Computed values

When Pt3B2 (R-3c) is calculated with hybrid DFT (HSE06), the theoretical E_gap is 0.0 eV.
When NaCl-type cadmium(II) selenide is calculated with hybrid DFT (HSE06), the theoretical E_gap is 0.3 eV. Experimentally, CdSe (α, P63mc) has a band gap of 1.74 eV (298 K).